At the HSE06 level, SrSnS2(100) surface (Pmn21) (8.3 Å film) shows an ionization energy of 4.79 eV. At the HSEsol level, the (001) surface of Ti2NbGe6 (C222) (6.7 Å film) (remark: doubtful: it includes the strain energy of another functional's geometry) shows a specific surface energy of 1.99 J/m^2.